DFT results

compound  space group  case  functional  result
Zr3FeAl3Si2  #189  -  HISS  near-Fermi-level density of states (DOS, window half-width ≈ 0.2 eV) 0.404 states/eV per atom
BaCaZn  -  (100)-oriented film, ≈14-Å-thick layer with the outermost Ca substituted by Cd, indices in the ordered crystal's lattice basis  DFT-LDA  near-Fermi-level density of states (DOS, window half-width ≈ 0.2 eV) 0.898 states/eV per atom
(001) Y6Rh5Ga surface  #71  film thickness 7.2 Å  HSE  near-Fermi-level density of states (DOS, window half-width ≈ 0.2 eV) 0.592 states/eV per atom
Ag6Cu  #148  -  r2SCAN+SOC  near-Fermi-level density of states (DOS, window half-width ≈ 0.2 eV) 0.256 states/eV per atom
MoPt3Pd3  P63/m  (0001) surface, 9.0 Å film  GGA-PBEsol  near-Fermi-level density of states (DOS, window half-width ≈ 0.2 eV) 0.925 states/eV per atom
Pt2ZnGa2  P4/mbm  (100) surface, 3.5 Å film  HSE  near-Fermi-level density of states (DOS, window half-width ≈ 0.2 eV) 0.469 states/eV per atom
ScAg2Zn  #99  -  DFT-LDA  near-Fermi-level density of states (DOS, window half-width ≈ 0.2 eV) 0.686 states/eV per atom; mean Fermi speed 3.745 10⁵ m/s
BaCo2N2  I4/mcm  (101) surface, 7.5 Å film  HISS+SOC  near-Fermi-level density of states (DOS, window half-width ≈ 0.2 eV) 0.141 states/eV per atom